Calculated properties

Calculations on orthorhombic La3Fe (space group Pnma) with r²SCAN yield a Néel temperature of 253 K, a magnetic ordering temperature in the mean-field approximation of 301 K, a θCW of -218 K, a magnon bandwidth of 130 meV and a maximum magnon velocity of 56 km s⁻¹. With r²SCAN, we obtain for orthorhombic VPd4Ag (space group Pmmm) a Néel temperature of 296 K and a maximum magnon velocity of 93 km s⁻¹. With r²SCAN, we obtain for orthorhombic Mg2NiO3 (space group Immm) a Néel temperature of 59 K, a magnetic ordering temperature in the mean-field approximation of 252 K, a magnon bandwidth of 78 meV and a maximum magnon velocity of 40 km s⁻¹. With r²SCAN, we obtain for orthorhombic Hf2Mn2In (space group Cmmm) a Néel temperature of 273 K, a magnetic ordering temperature in the mean-field approximation of 483 K, a θCW of 411 K, a magnon bandwidth of 204 meV and a maximum magnon velocity of 9.5 km s⁻¹. With r²SCAN, we obtain for Ti2Mn (space group Cmcm) (remark: The state that began with all its spins parallel has moments of quite other sizes, and lies 60 meV per spin above this order in r2SCAN, which is far more than in the model. So its spins don't follow the model, and none of these values can be relied on) a Néel temperature of 221 K, a magnon bandwidth of 294 meV, a maximum magnon velocity of 28 km s⁻¹ and a slowest spin-wave velocity vsw of 16 km s⁻¹. With r²SCAN, we obtain for cubic Ca3Fe4Si4 (space group I-43m) a Néel temperature of 405 K, a magnetic ordering temperature in the mean-field approximation of 697 K and a magnon bandwidth of 208 meV. Calculations on TiVS2 (space group Pmma) with r²SCAN yield a Néel temperature of 511 K, a θCW of -283 K and a slowest spin-wave velocity vsw of 27 km s⁻¹. With r²SCAN, we obtain for tetragonal MgCo4P2 (space group P4_2/mnm) a Néel temperature of 152 K, a magnetic ordering temperature in the mean-field approximation of 258 K and a θCW of 11 K.